| Crystal | System | Functional | Remark | Initial-state Ga 1s core-level binding energy shift relative to the Ga average in the defect-free film [eV] | Initial-state gallium 1s core-electron binding energy minus that of the same atom without the defect [eV] |
|---|---|---|---|---|---|
| non-crystalline InGaZnO4 formed by cooling at 270 kelvin per picosecond | Ga atom (neighbours O at 1.79, 1.83, 1.85 and 1.99 Å; nearest metal Ga at 2.72 Å; 3.15 Å from the defect) at an O vacancy (charge +2; the missing O was bonded to 2 In and 1 Ga; nearest metals In at 2.6 Å, In at 2.6 Å, Zn at 2.8 Å, In at 2.9 Å and Ga at 3.1 Å) | r²SCAN | not checked against measurements; a learned potential made the glass; without the cell's charged background, about 0.2 eV higher per unit of positive charge; with the core hole its sign may differ | 0.84 | 0.53 |